compound	space group	case	functional	PAW-sphere p spin population of the atom [electrons]
h-boron nitride	-	Mg_{B}, at the measured lattice, charge +1, spin 1, about C3v symmetry, nucleus: N with 2 B at 1.43 Å and 1 Mg at 1.99 Å, with the most spin, mean of 3 alike	hybrid DFT (HSE06)	0.388
beta-Ga2O3	C2/m	Li on Ga's site, charge -1, spin 1/2, on the Ga site with 4 O at a mean 1.84 Å, about Cs symmetry, nucleus: O with 2 Ga at 1.78 to 1.84 Å and 1 Li at 1.83 Å, 2.94 Å from the atom with the most spin, mean of 2 alike	hybrid DFT (HSE06)	0.016